First-principles data

Calculations on Al2Co3Si (#123) with r2SCAN, from the optical spectrum yield a free-carrier plasma frequency ω_p of 4.93 eV.
Calculations on Ni3AlO6 (P-3m1) with r2SCAN, from the optical spectrum yield a free-carrier plasma frequency ω_p of 0.75 eV.
Calculations on Ni5Fe7 (#123) with r2SCAN, from the optical spectrum yield a free-carrier plasma frequency ω_p of 6.78 eV.
With r2SCAN+rVV10, from the optical spectrum, we obtain for TaYGe (#129) a free-carrier plasma frequency ω_p of 3.71 eV.
Calculations on Zn2PtTi (#225) (wavelength: 300, thickness: 10) with PBEsol, from the optical spectrum yield a free-carrier plasma frequency ω_p of 2.77 eV.
With r2SCAN, from the optical spectrum, we obtain for VCrB4 (P6/mmm) a free-carrier plasma frequency ω_p of 3.52 eV.
With PBEsol, from the optical spectrum, we obtain for Hf3C2O (#12) (wavelength: 633, thickness: 10) a free-carrier plasma frequency ω_p of 4.72 eV.
With r2SCAN, from the optical spectrum, we obtain for Sc4GeSe3 (#139) a free-carrier plasma frequency ω_p of 4.20 eV.